First-principles data

A surface Ir atom (bonded to 9 Ir, and to Ir of the adsorbate; level with the adsorbate-free surface's top heavy atom; one of 2 alike) beside intact adsorbed (1,5-cyclooctadiene)(ethylcyclopentadienyl)iridium on clean Ir(111) (surface coverage 0.63 nm⁻²) was studied in r²SCAN+rVV10 (remark: partly dissociated, with a bond stretched by over 18%), where its shortest Ir–Ir bond length equals 2.68 Å, its longest Ir-Ir bond distance equals 2.75 Å and its distance from Ir to the bonded Ir atom of the adsorbate equals 2.63 Å.